Pt$_{2}$CoHf$_{3}$Ge$_{3}$ [No. 38]
functional: SevenNet-l3i5 (machine-learned potential)
bulk modulus B: 173 GPa

Si$_{3}$GeS$_{4}$Se$_{4}$ [No. 1]
functional: SevenNet-l3i5+D3(BJ) (machine-learned potential)
bulk modulus B: 15 GPa

BiSb$_{3}$Se$_{8}$ [No. 1]
functional: PET-MAD-S 1.6+D3(BJ) (machine-learned potential)
bulk modulus B: 23 GPa

Y$_{3}$Mg$_{2}$Ca [No. 123]
functional: PET-OMAD-S (machine-learned potential)
bulk modulus B: 32 GPa

RuSrGe$_{3}$ [No. 107]
functional: MACE-MPA-0 (machine-learned potential)
bulk modulus B: 77 GPa

AgK$_{2}$Fr$_{3}$SbP [No. 160]
functional: DFT (PBEsol)
bulk modulus B: 17 GPa

IrLaMgGe$_{2}$ [No. 119]
functional: DFT (PBEsol)
bulk modulus B: 110 GPa

Al$_{5}$Pd$_{6}$ [No. 71]
functional: PET-OMat-S (machine-learned potential)
bulk modulus B: 133 GPa